DFT results

| compound | space group | case | method | remark | result |
|---|---|---|---|---|---|
| O-transfer step from adsorbed CH2CO to the Mo(321) surface, CH2CO* → CH2C* + O* | - | - | harmonic transition-state theory on RPBE//rev-vdW-DF2 | - | log10 kf(200 °C) in s⁻¹ 9.5; log10 kf(300 °C) in s⁻¹ 10.2; log10 kf(400 °C) in s⁻¹ 10.6; lg(k_rev/s⁻¹) at 300 °C, site-normalised, unit coverages -3.3; common logarithm of the reaction probability per molecule striking the surface from the gas at 300 °C 0.0 |
| amorphous oxide with a metal composition of In:Ga:Zn = 2:1:3 | - | In atom (bonded to 5 O at 2.03 to 2.36 Å), defect-free, quenched sample 2 | r2SCAN with semicore states | such values missed their lab check, which had only other elements; a learned potential made the glass | quadrupole coupling constant C_Q of ¹¹⁵In -206 MHz |
| dangling bond on twofold Si-coordinated N with H added near the Si3N4/Si(001) interface | - | 0.7 Å into the Si from interface 1 | r2SCAN meta-GGA | one site in one model; a lower structure may be missing; the same calculation in HSE06 missed its lab check | energy required to remove H as a free atom with EF at the top of the Si valence band 3.91 eV; Eb vs. free H atom (EF at Si midgap, positive if bound) 3.53 eV; E_bind (isolated H atom reference, EF = E_CBM(Si), > 0 if bound) 3.15 eV |
| anatase (TiO2)_8 containing 1 substitutional Sn at Ti positions | - | (101) film at 0% biaxial strain, space group P-42m, the ideal anatase cell's axes | DFT (PBEsol) | not checked against measurements | lattice parameter along the a axis 3.787 angstrom; lattice parameter b 3.787 angstrom; lattice parameter c 9.752 angstrom; formula-unit volume 34.97 Å³ |
| gaseous SiFBr3⁻ | - | doublet, anion of: tribromofluorosilane | ωB97X-D3(BJ) | - | zero-point vibrational energy (ZPVE) 0.152 eV; lowest harmonic frequency 54 cm^-1; highest vibrational frequency in the harmonic approximation 824 cm^-1 |
| zinc-blende SiGe | F-43m | B on Ge's site next to a vacancy of Si, an ordered alloy, charge -1, spin 1, about C3v symmetry, nucleus: Ge with 3 Si at 2.42 Å, with the most spin, mean of 3 alike | HSE06 hybrid DFT | the ground state is unsure | net unpaired spin inside the atomic Voronoi polyhedron 0.326 electrons; net s-electron spin within the atom's projector augmented-wave sphere 0.062 electrons; atomic p spin population ρp (PAW sphere) 0.134 electrons; integrated d spin density inside the atomic PAW sphere 0.001 electrons |
| amorphous In-Ga-Zn oxide (In:Ga:Zn = 4:2:3) | - | O atom (bonded to 1 In, 1 Ga and 2 Zn; 3.91 Å from the defect) at interstitial H (charge -1; as H on metal; nearest metals In at 1.8 Å, In at 2.0 Å, Ga at 2.8 Å, Zn at 3.3 Å and Zn at 3.4 Å) | r2SCAN meta-GGA | not checked against measurements; a learned potential made the glass; usually not the lowest form at this charge; includes a lasting rearrangement of the glass; without the cell's charged background, about 0.2 eV higher per unit of positive charge; with the core hole its sign may differ | O 1s binding energy shift in the initial-state approximation, relative to the O mean in the pristine film 0.07 eV; ΔEB(O 1s, initial state) with respect to the same site in the defect-free cell 0.02 eV |
| an O vacancy with added F near the interface of amorphous Al2O3 on amorphous InGaZn4O7 | - | 0.2 Å into the amorphous Al2O3 from interface 1 | HISS | one site in one model; a nearby site is lower; a lower state of another sort isn't counted; a lower structure may be missing; not checked against measurements | F binding energy with EF at the valence band edge of a-InGaZn4O7 (free-atom reference, positive = bound) 2.98 eV; energy required to remove the F atom to a free atom, with the Fermi level at midgap of amorphous InGaZn4O7 4.68 eV |
| bare C54-TiSi2(001) | - | reaction Hf(NMe2)4 → Hf(NMe2)3* + NMe2* (Hf(NMe2)4 = tetrakis(dimethylamido)hafnium), 1.57 nm² cell | r2SCAN+rVV10 | the slab has a lower form | dTS(Hf–N) of the bond cleaved in the reaction 3.11 angstrom; lower bound on the imaginary frequency along the reaction coordinate at the transition state 64 cm^-1 |
| N_i in a supercell of a-SiO2 between TaN(001) electrode slabs with an added 4.0 O per nm² | - | 2.0 Å from the electrode's outer plane at interface 1, 8.0×10¹³ per cm² | r2SCAN meta-GGA | one site in one model; includes a wider rearrangement of the stack; another form of the defect shifts it differently; only its sign was checked against measurements | electron barrier shift (positive for an increase in effective work function) 0.33 eV |
| the reaction Ru(acac)3(g) + 3/2 Si2H6(g) → Ru(s) + 3 SiH3OC(CH3)(CHC(CH3)(O))(g) | - | acac: acetylacetonate | r2SCAN+rVV10//rev-vdW-DF2 | this method missed its lab check, putting depositions too far uphill | electronic contribution to the reaction energy -1.61 eV; Gibbs reaction energy at 200 °C, all gases at 1 bar each -2.06 eV; Gibbs reaction energy at 300 °C, all gases at 1 bar each -2.16 eV; Gibbs reaction energy at 400 °C, all gases at 1 bar each -2.26 eV |
| heavily doped Ge (Fd-3m) with Ga substituting for 0.781% of the host atoms (3.4×10²⁰ cm⁻³) | - | periodic array of neutral dopants, at the undoped r2SCAN lattice, no spin-orbit coupling, conduction band edge taken at L | r2SCAN meta-GGA | not checked against measurements; the band edge that is followed isn't the host's outermost in this method | theoretical intrinsic band gap of the host material 0.448 eV |
| CO adsorbed on diamond(100)-(2×1), with one H on each dimer atom | - | coverage 0.99 per nm², intact | r2SCAN+rVV10 | not checked against measurements | adsorption energy E_ads (negative = exothermic) -0.11 eV |
| CH2CHCHCH2 + O → CH2CHCCH2 + OH reaction with all species adsorbed on Rh(111) | - | - | optB88-vdW//rev-vdW-DF2 | the same calculation in rev-vdW-DF2 missed its lab check | ΔE‡ from the separately adsorbed reactants 1.49 eV |
| rutile TiO2 codoped with 2 La_Ti and 2 Cl_O per 8 f.u. | - | lowest arrangement found, stress-free, space group P1, the ideal rutile cell's axes a ≤ b | r2SCAN+rVV10 | not checked against measurements; the rutile cell is probably only metastable; the rutile cell is partly reconstructed | lattice parameter along the a axis 5.198 angstrom; lattice parameter b 5.198 angstrom; lattice parameter c 3.180 angstrom; formula-unit volume 41.39 Å³; largest departure of a unit-cell angle from 90° 14.6 ° |
| formation of cyclo[C(CH2CH3)(SiCl2)CHCHCHCH]* and Cl* from cyclo[C(CH2CH3)(SiCl3)CHCHCHCH]* on the NiSi(111) facet with Ni/Si termination | - | - | RPBE//rev-vdW-DF2 | - | activation barrier relative to the adsorbed reactant 1.40 eV; transition-state energy relative to the gas-phase reactant 1.33 eV |
| gaseous GeS | - | name: germanium monosulfide | binary-encounter-Bethe (BEB) theory on Hartree-Fock orbitals with an ωB97M-V threshold | - | peak electron-impact total ionization cross section (TICS) 7.79 Å² |
| freestanding HfO2 membrane with (011) faces and 8 cation layers, derived from the polar oIII polymorph (Pca2_1) | - | polar axis c, in-plane lattice relaxed, with areas as cut, with 1 × (OH⁻ added on the positive face and H⁺ added on the negative face) per 37 Å² cell | r2SCAN+rVV10 | not checked against measurements | mean cation–anion bond length in cation layer 7 (numbered from the positively polarized face) 2.133 angstrom; mean cation–anion bond length in cation layer 8 (numbered from the positively polarized face) 2.074 angstrom |
| unsaturated Si bond (backing atoms Ge, Ge, O) in the vicinity of the boundary between HfO2/SiO2 and Si0.75Ge0.25(001) constrained to the Si in-plane lattice parameter | - | 0.4 Å into the Si0.75Ge0.25 from interface 4, the lower (001) face of Si0.75Ge0.25 against SiO2, total charge 0, reaction: Si-H + H′2 → Si-H′ + HH′ | HSE06 + transition-state theory with a kT/h prefactor | one path at one site in one model; the reactants have a lower arrangement; this method missed its lab check | log10 of the ZPE-corrected forward rate constant in s⁻¹ at 125 °C -8.0; log10 of the ZPE-corrected forward rate constant in s⁻¹ at 400 °C 0.8 |
| gaseous CrOF2 | - | name: difluorooxochromium | ωB97M-V//ωB97X-D3(BJ) | not checked against measurements; the double hybrid and the other functionals disagree; spin-contaminated | anion vertical electron detachment energy (VEDE) 2.96 eV |
| amorphous indium zinc oxide with an atomic In:Zn ratio of 5:1 | - | In atom (bonded to 6 O at 2.09 to 2.30 Å), defect-free, quenched sample 1 | LAK on r2SCAN geometries | such values missed their lab check, which had only other elements; a learned potential made the glass | quadrupole coupling constant C_Q of ¹¹⁵In -185 MHz |
| non-crystalline SiO2 carrying 4.1 OH per nm² of surface | - | C atom (in C11H24N3Zr; bonded to 3 H and N; C-N 1.44 Å; one of 2 alike) of reacted ZrCp(NMe2)3 (turned into C11H24N3Zr (with H from the slab, on O)), coverage 0.69 per nm² | r2SCAN ΔSCF on r2SCAN+rVV10 geometries | not checked against measurements; one small patch, and a learned potential made the glass; the surface is metastable, as it has a lower form; other products may be lower | shift in C 1s binding energy from that of C bonded to 3 H and N in tris(dimethylamido)cyclopentadienylzirconium vapour -0.56 eV; initial-state part of the C 1s shift (relative to C bonded to 3 H and N in gaseous ZrCp(NMe2)3) -0.05 eV; final-state (screening) part of the C 1s shift (relative to C bonded to 3 H and N in gaseous ZrCp(NMe2)3) -0.51 eV |
| gas-phase electron-impact dissociative ionization e + SnH3F → SnH3⁺ + F + 2e | - | - | B2GP-PLYP-D3(BJ)//ωB97X-D3(BJ) | not checked against measurements | 0 K thermochemical threshold energy 12.56 eV |
| amorphous indium gallium oxide with an atomic In:Ga ratio of 3:1 | - | In atom (bonded to 6 O; 3.86 Å from the defect) at interstitial H (charge +1; as a hydroxyl; nearest metals In at 2.5 Å, In at 2.7 Å, In at 2.7 Å, In at 2.9 Å and In at 3.0 Å) | r2SCAN meta-GGA | such values missed their lab check, which had only other elements; a learned potential made the glass; includes a lasting rearrangement of the glass | quadrupole coupling constant C_Q of ¹¹⁵In -135 MHz; EFG asymmetry parameter η 0.19 |
| gas-phase dissociative electron attachment e⁻ + Si(NMe2)(OMe)2 → Si(OMe)2 + NMe2⁻ | - | - | CCSD(T)//ωB97X-D3(BJ) | not checked against measurements | 0 K thermochemical threshold energy 1.45 eV |
| clean (110) face of SnO2 in the tetragonal rutile structure | - | etch step Cl2(g) → Cl (on 1 O) + Cl (on 1 Sn) (Cl2 breaking its Cl-Cl bond), 1.29 nm² cell | r2SCAN+rVV10 | sensitive to the slab's thickness | vibrational zero-point correction to ΔE‡ with respect to the pre-reaction adsorption complex -0.01 eV; zero-point correction to the barrier measured from the separated reactants 0.02 eV; ZPE correction to the reactant adsorption energy 0.03 eV; ΔE_ZPE for forming the product from the separated reactants 0.03 eV |
| gaseous CH2=CMeCOOMe⁺ | - | doublet, cation of: methyl methacrylate | ωB97X-D3(BJ) | - | q_Hirshfeld(CH2 group) 0.34 e; lowest spin population on any one CH3 group from Hirshfeld analysis 0.00; highest Hirshfeld spin population on one CH3 group 0.06; lowest spin population on an individual oxygen atom from Hirshfeld analysis 0.00; maximum Hirshfeld spin population on a single O atom 0.32; lowest Hirshfeld spin population on one C atom that bears no H 0.02 |
| gaseous BiH2 | - | name: bismuth dihydride | PBE0-D3(BJ)//ωB97X-D3(BJ) | not checked against measurements | vertical ionization potential 8.24 eV; vertical EA 1.23 eV; adiabatic EA 1.26 eV; anion vertical electron detachment energy (VEDE) 1.25 eV |
| a-SiO2/a-InGaZnO4 interface with a nearby oxygen vacancy | - | 1.6 Å into the amorphous SiO2 from interface 1, total charge 0, reaction: the O vacancy + H2 → 2 H on its cations | r2SCAN meta-GGA | one path at one site in one model; the bonds that change differ from those named; may include a change elsewhere in the stack; not checked against measurements | initial-state energy, EIS, with the lone neutral site and H2 in the gas phase as the energy zero -0.04 eV; TS energy referenced to the separated reactants, neutral site and gas-phase H2 1.65 eV; ΔEFS vs. neutral site + H2(g) -0.44 eV |
| Mo3Ir | #223 | r2SCAN structure | HSE06 + Boltzmann transport with a constant mean free path | the same calculation in r2SCAN missed its lab check; the lattice has imaginary phonons at 295 K in one or more functionals; the mean Hall coefficient's sign depends on the scattering that is assumed | ordinary Hall coefficient for ωcτ ≪ 1 at 295 K (RH < 0 for electrons) -0.255 ×10⁻¹⁰ m³/C |
| alpha-AlF3 | R-3c | interstitial Li, with the pure elements as reservoirs | HSE06 hybrid DFT | a lower state may be missing; not checked against measurements | formation energy with the Fermi level at midgap -2.27 eV; preferred defect charge q with the electron chemical potential at mid-gap 1 e; defect formation energy at the valence band maximum (q = +1) -7.53 eV |
| In–Sb bond cleavage in InCl2(H2O)-SbH2 (a cluster model of InSb) by OH⁻ in aqueous solution | - | 3 further explicit waters, etchant at 1 mol/L, hydrolysis | ωB97M-V/C-PCM//B3LYP-D4 | this method missed its lab check; the change with temperature is unreliable; the metal has fewer neighbors than in many solids, so may react far more easily than its film; the metal may hold too few waters; ωB97M-V's barriers on metals are below measured ones | log10 of the reaction rate per bond in 1/s from the Eyring equation at 80 °C with 1 M etchant -3.3 |